ordered In$_{0.5}$Ga$_{0.5}$P (#160), on the lattice of InGaAs2 by LDA -> bulk modulus B$_{0}$ 44 GPa
In$_{5}$AlN$_{3}$As$_{3}$ (#8) by SevenNet-0 (machine-learned potential) -> bulk modulus B$_{0}$ 61 GPa
LiInSe$_{2}$ (lithium indium selenide) (#115) by optB88-vdW -> bulk modulus B$_{0}$ 35 GPa
2H-silicon carbide (#186) by MACE-MPA-0 (machine-learned potential) -> bulk modulus B$_{0}$ 218 GPa; vs lab value: SiC (β (cubic), F-43m): bulk modulus 224 GPa